Computed values

[r2SCAN] perovskite YGaO₃, Sn atom occupying a Ga lattice site, 1 of 8 replaced: lattice constant a = 5.614 Å, lattice constant b = 7.639 Å, lattice constant c = 5.296 Å, mean distance from the doped site to its 6 nearest neighbours = 2.121 Å, change in volume per atom = 3.465 %
[HISS] Mg3TiNi4 (space group P4/mmm), (110) surface, 6.3 Å film: calculated band gap = 0.00 eV
[r2SCAN] La5P4S (space group I4/mmm), (100) surface, 8.4 Å film: mean distance to the nearest neighbour = 2.868 Å, distance between the film's outermost nuclei = 6.409 Å, shortest distance between two atoms = 2.833 Å
[GFN1-xTB (tight binding)] Al3 As2 Ga1 P1 Sb1 (space group P1, triclinic): bulk modulus = 64 GPa
[HSE06] kingstonite (Rh₃S₄), neutral S vacancy (site 1 of 4), 42-atom host supercell: density of states within about 0.4 eV of the Fermi level = 0.195 states/eV per atom
[r2SCAN] Al3 Ir1 (space group Cmcm, orthorhombic), (010)-oriented surface, thickness t = 9.5 Å: density of states within about 0.2 eV of the Fermi level = 0.405 states/eV per atom
[HSE06] Ag1 Cu3 In1 (space group P-1, triclinic): density of states within about 0.4 eV of the Fermi level = 0.240 states/eV per atom
[PBEsol] VMo4Si3, (101) film, about 11 Å thick (on the ordered crystal's own axes), with W for the outermost Mo: work function = 4.54 eV
[PBEsol] As2 Ga3 In1 P2 (space group Amm2, orthorhombic), neutral Ga vacancy (site 1 of 2), 32-atom supercell, referenced to the pure elements (remark: doubtful): formation energy = 3.41 eV
[PET-MAD-S 1.6 (machine-learned potential)] NbSn3S8 (space group C2/m) (remark: doubtful: it includes the strain energy of another functional's geometry): formation energy = -0.65 eV/atom
[PBEsol] Cu1 La1 S2 (space group P3m1, trigonal), (11-20)-oriented surface, thickness t = 8.1 Å: ionization energy = 4.02 eV
[HSE06] Hf1 Ni1 Pt2 Si4 (space group Pm, monoclinic): density of states within about 0.4 eV of the Fermi level = 0.250 states/eV per atom